Computed values

We ran r2SCAN meta-GGA on BaSi2P2 (space group P42mc) (at 300 K) and found that its cutoff frequency for 50% of the phonon heat transport in 100 nm grains is 51 cm⁻¹ and its cutoff frequency for 90% of the phonon heat transport in 100 nm grains is 194 cm⁻¹.

When monoclinic YAgW2O8 (space group C2/m) (600 K) is calculated with r2SCAN meta-GGA, the cutoff frequency for 50% of the phonon heat transport in 100 nm grains is 100 cm⁻¹ and the cutoff frequency for 90% of the phonon heat transport in 100 nm grains is 720 cm⁻¹.

When cubic SrSc2O4 (space group Fd-3m) (300 K) is calculated with r2SCAN meta-GGA, the cutoff frequency for 50% of the phonon heat transport in 100 nm grains is 89 cm⁻¹ and the cutoff frequency for 90% of the phonon heat transport in 100 nm grains is 256 cm⁻¹.

When tetragonal Cu2GaBS4 (space group I-4) (300 K) is calculated with r2SCAN meta-GGA, the cutoff frequency for 50% of the phonon heat transport in 100 nm grains is 61 cm⁻¹ and the cutoff frequency for 90% of the phonon heat transport in 100 nm grains is 98 cm⁻¹.

We ran r2SCAN meta-GGA on monoclinic CaTiO3 (space group P21/c) (600 K) and found that its cutoff frequency for 50% of the phonon heat transport in 100 nm grains is 80 cm⁻¹ and its cutoff frequency for 90% of the phonon heat transport in 100 nm grains is 357 cm⁻¹.

When MgAsS3 (space group C2/m) (at 300 K) is calculated with r2SCAN+rVV10, the cutoff frequency for 50% of the phonon heat transport in 100 nm grains is 65 cm⁻¹ and the cutoff frequency for 90% of the phonon heat transport in 100 nm grains is 161 cm⁻¹.

When trigonal FeGaRuO6 (space group P-31c) (600 K) is calculated with r2SCAN+U, the cutoff frequency for 50% of the phonon heat transport in 100 nm grains is 83 cm⁻¹ and the cutoff frequency for 90% of the phonon heat transport in 100 nm grains is 210 cm⁻¹.

When monoclinic Al2Se3 (space group Cc) (600 K) is calculated with r2SCAN meta-GGA, the cutoff frequency for 50% of the phonon heat transport in 100 nm grains is 46 cm⁻¹ and the cutoff frequency for 90% of the phonon heat transport in 100 nm grains is 126 cm⁻¹.

When tetragonal AgIn5Se4S4 (space group P-42m) (300 K) is calculated with r2SCAN+rVV10, the cutoff frequency for 50% of the phonon heat transport in 100 nm grains is 39 cm⁻¹ and the cutoff frequency for 90% of the phonon heat transport in 100 nm grains is 81 cm⁻¹.

When tetragonal CrGeWO6 (space group P42nm) (300 K) is calculated with r2SCAN+U, the cutoff frequency for 50% of the phonon heat transport in 100 nm grains is 110 cm⁻¹ and the cutoff frequency for 90% of the phonon heat transport in 100 nm grains is 296 cm⁻¹.

We ran r2SCAN+U on double perovskite NiMnIn2O6 (300 K) and found that its cutoff frequency for 50% of the phonon heat transport in 100 nm grains is 72 cm⁻¹ and its cutoff frequency for 90% of the phonon heat transport in 100 nm grains is 307 cm⁻¹.

When LaAlIrO6 (space group P-31c) (at 600 K) is calculated with r2SCAN meta-GGA, the cutoff frequency for 50% of the phonon heat transport in 100 nm grains is 70 cm⁻¹ and the cutoff frequency for 90% of the phonon heat transport in 100 nm grains is 229 cm⁻¹.

We ran r2SCAN meta-GGA on Lu3ScO6 (space group R-3) (at 300 K) and found that its cutoff frequency for 50% of the phonon heat transport in 100 nm grains is 72 cm⁻¹ and its cutoff frequency for 90% of the phonon heat transport in 100 nm grains is 142 cm⁻¹.

When hexagonal Y2O2(CN2) (space group P63/mmc) (300 K) is calculated with r2SCAN meta-GGA, the cutoff frequency for 50% of the phonon heat transport in 100 nm grains is 113 cm⁻¹ and the cutoff frequency for 90% of the phonon heat transport in 100 nm grains is 205 cm⁻¹.

When cubic Ba4Ga6O12S (space group I-43m) (300 K) is calculated with r2SCAN meta-GGA, the cutoff frequency for 50% of the phonon heat transport in 100 nm grains is 41 cm⁻¹ and the cutoff frequency for 90% of the phonon heat transport in 100 nm grains is 247 cm⁻¹.

We ran r2SCAN meta-GGA on Mg2MnIn3S8 (space group C2/m) (at 300 K) and found that its cutoff frequency for 50% of the phonon heat transport in 100 nm grains is 51 cm⁻¹ and its cutoff frequency for 90% of the phonon heat transport in 100 nm grains is 189 cm⁻¹.

When rhombohedral Lu3AlO6 (space group R-3) (300 K) is calculated with r2SCAN meta-GGA, the cutoff frequency for 50% of the phonon heat transport in 100 nm grains is 73 cm⁻¹ and the cutoff frequency for 90% of the phonon heat transport in 100 nm grains is 153 cm⁻¹.

We ran r2SCAN meta-GGA on orthorhombic BaCuScS3 (space group Cmcm) (300 K) and found that its cutoff frequency for 50% of the phonon heat transport in 100 nm grains is 77 cm⁻¹ and its cutoff frequency for 90% of the phonon heat transport in 100 nm grains is 194 cm⁻¹.

We ran r2SCAN+U on rhombohedral Mg2MnWO6 (space group R3) (600 K) and found that its cutoff frequency for 50% of the phonon heat transport in 100 nm grains is 73 cm⁻¹ and its cutoff frequency for 90% of the phonon heat transport in 100 nm grains is 184 cm⁻¹.

When Gd2S3-type Y2O3 (300 K) is calculated with r2SCAN meta-GGA, the cutoff frequency for 50% of the phonon heat transport in 100 nm grains is 120 cm⁻¹ and the cutoff frequency for 90% of the phonon heat transport in 100 nm grains is 280 cm⁻¹.

We ran r2SCAN meta-GGA on rhombohedral LaMoN3 (space group R3c) (300 K) and found that its cutoff frequency for 50% of the phonon heat transport in 100 nm grains is 82 cm⁻¹ and its cutoff frequency for 90% of the phonon heat transport in 100 nm grains is 346 cm⁻¹.

When rock-salt SrTe (space group Fm-3m) (600 K) is calculated with r2SCAN+rVV10, the cutoff frequency for 50% of the phonon heat transport in 100 nm grains is 65 cm⁻¹ and the cutoff frequency for 90% of the phonon heat transport in 100 nm grains is 96 cm⁻¹.

When monoclinic LaSiF7 (space group P21/c) (300 K) is calculated with r2SCAN meta-GGA, the cutoff frequency for 50% of the phonon heat transport in 100 nm grains is 48 cm⁻¹ and the cutoff frequency for 90% of the phonon heat transport in 100 nm grains is 370 cm⁻¹.

We ran r2SCAN meta-GGA on monoclinic CsAs3O8 (space group C2/c) (600 K) and found that its cutoff frequency for 50% of the phonon heat transport in 100 nm grains is 106 cm⁻¹ and its cutoff frequency for 90% of the phonon heat transport in 100 nm grains is 405 cm⁻¹.